Computed values

With PBEsol, we obtain for Ti<sub>2</sub>Mo<sub>3</sub>Si<sub>4</sub> (space group No. 14) an elastic Debye temperature of 521.9 K.
Calculations on CsRbPuO2Br4 (space group Cm) with MACE-MPA-0 (machine-learned potential) yield an elastic Debye temperature of 113.5 K.
Calculations on SrCaPtAl (space group No. 160) with PBEsol yield an elastic Debye temperature of 138.2 K.
With rev-vdW-DF2, we obtain for AgBO<sub>2</sub> (space group No. 15) an elastic Debye temperature of 319.5 K.